Simulation summary

1. AlN(0001) fully covered by NH2 and NH3 in a 3:1 ratio, one per top Al site, reaction N-H* + MoCl5 → N-MoCl4* + HCl, A = 1.00 nm², P = 10 Pa: transition-state theory on r2SCAN+rVV10 (remark: this method missed its lab check on sticking probabilities; a lower path may exist; a proton moves first, over the path's highest saddle; includes a surface proton's move; other bonds change too; the polar slab has an unscreened field) log10 of the net turnover frequency in s⁻¹ at 150 °C, neglecting competing reactions 1.5, log10 of the net turnover frequency in s⁻¹ at 250 °C, neglecting competing reactions 1.0, log10 of the net turnover frequency in s⁻¹ at 350 °C, neglecting competing reactions 0.6, log10 of the net turnover frequency in s⁻¹ at 450 °C, neglecting competing reactions 0.4
2. interstitial Cl in a non-crystalline In-Ga-Zn mixed oxide (In:Ga:Zn = 3:2:1 by moles of metal), charge -1, as a chloride ion, with Cl bonded to Ga at 2.41 Å, Zn at 2.63 Å, In at 2.68 Å: r2SCAN meta-GGA (remark: a learned potential made the glass) highest defect-mode frequency in the harmonic, fixed-host approximation 247 cm⁻¹, Bader charge on that Cl atom -0.66 e
3. stage-1 LiC6: RPBE (remark: not checked against measurements) total EPC strength λ 0.380, λtr along the a axis 0.400, transport EPC constant λtr (c axis) 0.388, ωln (log-averaged phonon frequency) 87.6 meV
4. the reaction AlH(CH3)Cl* → AlHCl* + CH3* on Al-terminated γ-TiAl(110): rev-vdW-DF2 (remark: this method missed its lab check) ETS − EIS, with the adsorbed reactant as initial state 0.48 eV, transition-state energy relative to the gas-phase reactant -1.30 eV
5. In-Ga-Zn oxide (amorphous, 1:1:2 metal atomic ratio), Zn atom (neighbours O at 1.92, 2.00 and 2.06 Å; H at 1.65 Å; nearest metal Zn at 2.81 Å; 1.65 Å from the defect) at an O vacancy holding one H (charge +1; as H on metal; the missing O was bonded to 1 In and 2 Zn; nearest metals Zn at 1.8 Å, In at 2.0 Å, Zn at 2.8 Å, Zn at 2.9 Å and Zn at 3.0 Å): r2SCAN meta-GGA (remark: such values missed their lab check; a learned potential made the glass) nuclear quadrupole coupling constant C_Q of ⁶⁷Zn -21.1 MHz, asymmetry ηQ of the quadrupole coupling tensor 0.25
6. quartz (silicon(IV) oxide) (P3221, trigonal), Fe at an interstitial site, charge +2, spin 2, about C1 symmetry, nucleus: Si with 4 O at 1.60 to 1.68 Å, 3.6 Å from the atom with the most spin: HSE06 hybrid DFT spin-up minus spin-down electron count in the atom's Voronoi cell 0.002 electrons, s-orbital spin population in the atom's PAW sphere 0.001 electrons, p-projected spin magnetization within the atom's PAW sphere 0.001 electrons, d contribution to the site's PAW-sphere spin magnetisation 0.001 electrons
7. amorphous phase of As2Se3, reaction As-Se + H2O → As-OH + H-Se of one molecule with one As-Se bond, for cleavage of one 2.52 Å bond selected for a low transition-state energy, where the attacked As has 3 Se neighbors and the departing Se has 2 As neighbors, with an As–Se–As angle of 87°: rev-vdW-DF2 on r2SCAN+rVV10 geometries (remark: barely checked against measurements; a learned potential made the glass; probably about 0.2 eV too low, to judge by coupled cluster on molecules; includes a lasting rearrangement of the glass) transition state energy ETS (referenced to the free gas and pristine glass) 0.55 eV
8. amorphous In-Ga-Zn oxide (In:Ga:Zn = 5:1:6), In atom (bonded to 5 O; 2.55 Å from the defect) at interstitial H (charge -1; as a hydroxyl; nearest metals Zn at 2.4 Å, Zn at 2.5 Å, In at 2.6 Å, In at 2.6 Å and In at 3.1 Å): LAK on r2SCAN geometries (remark: such values missed their lab check, which had only other elements; a learned potential made the glass; it may ionize in a larger cell; metals trap two of the electrons, and in HSE06 such forms are almost never as stable as charge +1; includes a lasting rearrangement of the glass) QCC C_Q for In-115 -104 MHz
9. Al(N(CH3)3) adsorbed on Rh(111) precovered with 9.9 AlCl per nm², surface cell area 1.01 nm²: rev-vdW-DF2 (remark: this method missed its lab check on clean surfaces; an adsorbed state may be short-lived; it binds differently on the clean surface) coverage-induced change in adsorption energy from the clean surface (positive if weaker) 2.57 eV
10. GaN (P63mc) with Si on 2.08% of the Ga sites (9.2×10²⁰ cm⁻³), periodic array of neutral dopants, at the undoped r2SCAN lattice, no spin-orbit coupling: LAK on r2SCAN geometries (remark: the same calculation in HSE06 missed its lab check) theoretical change in Eg on adding as many electrons to the undoped host in jellium -0.016 eV, blue shift of the absorption edge of the undoped host at the same electron concentration in jellium 1.277 eV, Drude effective mass of the pure host with as many conduction electrons on a homogeneous positive background 0.419 m₀, bare plasma frequency ωp of the dopant-free host with equally many electrons in jellium 1.74 eV
11. In-Ga-Zn oxide (amorphous, 1:3:2 metal atomic ratio), Zn atom (bonded to 4 O; 3.31 Å from the defect) at interstitial H (charge +1; as a hydroxyl; nearest metals Ga at 2.3 Å, Zn at 2.4 Å, Ga at 3.3 Å, Zn at 3.3 Å and Zn at 3.4 Å): HSE06 on r2SCAN geometries (remark: such values missed their lab check; a learned potential made the glass) nuclear quadrupole coupling constant C_Q of ⁶⁷Zn -40.4 MHz
12. moly disilicide (I4/mmm, tetragonal), C11b phase, tensile loading in the [001] direction with the other stresses relaxed, hydrostatic pressure fixed at 8 GPa, stress and strain measured from the hydrostatically loaded state: r2SCAN meta-GGA min. phonon freq. (10% tensile strain, small-supercell q-points, excl. Γ acoustic modes, imaginary if < 0) 0.62 THz
13. a-WO3 with 4.1 OH/nm² (W native oxide model), reaction [C4H9S]* + MoO2Cl2 → Cl* + [C4H9S]MoO2Cl at a full inhibitor layer of butanethiol (bound by BuSH + OH* → C4H9S* + H2O; 4.1 per nm²), less one molecule per cell,, 1.46 nm² supercell: rev-vdW-DF2//r2SCAN+rVV10 (remark: not checked against measurements; one patch of a glass that a learned potential made; other bonds change too; the separated products may be too high) E(separated products) − E(separated reactants) 0.29 eV
14. SiH3 adsorbed on Ni-terminated δ-Ni2Si(100) (axes b < a < c) precovered with 1.9 (EtCp) per nm², surface cell area 1.57 nm²: r2SCAN+rVV10//rev-vdW-DF2 (remark: the same calculation in rev-vdW-DF2 missed its lab check on clean surfaces; the clean surface's cell may differ in width) coverage-induced change in adsorption energy from the clean surface (positive if weaker) 0.88 eV
15. gaseous Al(iPr)2⁺, singlet, cation of: diisopropylaluminium: ωB97X-D3(BJ) distance from central Al to ligand C 1.936 Å, C–Al–C angle 177 degrees
16. a-Ga-Zn-O (cation ratio Ga:Zn = 1:1), Ga atom (bonded to 4 O and 1 H; to 4 O without the defect; 1.82 Å from the defect) at an O vacancy holding two H (charge 0; as two H on metals; the missing O was bonded to 2 Ga and 1 Zn; nearest metals Ga at 1.8 Å, Zn at 1.9 Å, Ga at 2.2 Å, Zn at 3.2 Å and Ga at 3.2 Å): r2SCAN meta-GGA (remark: such values missed their lab check; a learned potential made the glass) ⁷¹Ga NMR quadrupolar coupling parameter C_Q -12.7 MHz, asymmetry ηQ of the quadrupole coupling tensor 0.85